CuSn2Sb3 [Cc]; r2SCAN; formation enthalpy: 0.01 eV atom⁻¹
FeNi4Pt4 [I4/mmm]; r2SCAN; formation enthalpy: -0.20 eV atom⁻¹
Cu4TiS4 [I-42m]; r2SCAN+rVV10; formation enthalpy: -0.72 eV atom⁻¹
La3Pd20Si6 [Fm-3m]; r2SCAN; formation enthalpy: -0.81 eV atom⁻¹
K2PdSe2 [Immm]; r2SCAN; formation enthalpy: -1.06 eV atom⁻¹
TlAlSiO4 [P21/c]; r2SCAN; formation enthalpy: -2.72 eV atom⁻¹
BaPd4P2 [P42/mnm]; r2SCAN; formation enthalpy: -0.71 eV atom⁻¹
Sr7MgRu8F48 [P1]; r2SCAN; formation enthalpy: -2.83 eV atom⁻¹
Hf5Ga2C3 [R-3m]; r2SCAN; formation enthalpy: -0.92 eV atom⁻¹
YCo4B [P6/mmm]; r2SCAN; formation enthalpy: -0.21 eV atom⁻¹
Tl2Pt2O7 pyrochlore, without spin polarization; r2SCAN; formation enthalpy: -0.85 eV atom⁻¹
Ba5Ti2W2O15 [P-3m1]; r2SCAN; formation enthalpy: -3.12 eV atom⁻¹
In2TeS2 [Cc]; r2SCAN+rVV10; formation enthalpy: -0.59 eV atom⁻¹
PdTe2 [P-3m1]; r2SCAN+rVV10; formation enthalpy: -0.35 eV atom⁻¹; vs experiment: formation enthalpy -75.75 kJ/mol, or -0.2617 eV/atom (298.15 K, solution calorimetry)
HgZn2Te2S [Cmc21]; r2SCAN+rVV10; formation enthalpy: -0.47 eV atom⁻¹
Mg8NiAl15O32 [R-3m]; r2SCAN; formation enthalpy: -3.13 eV atom⁻¹